## trigonal Pd₃Ni₃GeSi₂ in P31m, Co dopant on a Si site (CoSi), 1 in 6
r2SCAN meta-GGA results
density of states within about 0.4 eV of the Fermi energy: 0.354 states/eV per atom
spin polarization near EF: -12.47 %
total spin moment per cell: 3.29 Bohr magnetons
maximum local spin moment: 2.219 Bohr magnetons